{"compound": "BiSbSeTe2", "space_group": "Cm, monoclinic", "method": "PBE+D3(BJ)", "d_min(Se–first shell) [Å]": 2.800, "longest Se bond length in the first coordination shell [Å]": 2.898}
{"compound": "Mo2S3Se", "space_group": "P21/m", "method": "r2SCAN+D3(BJ)", "d_min(Se–first shell) [Å]": 2.520, "longest Se bond length in the first coordination shell [Å]": 2.522}